Simulation summary

Calculations on YB2C2 in P4/mbm (rich: C) with DFT-r2SCAN yield a γ of the most easily formed face in its most favorable termination at the carbon-rich extreme of 1.44 J/m².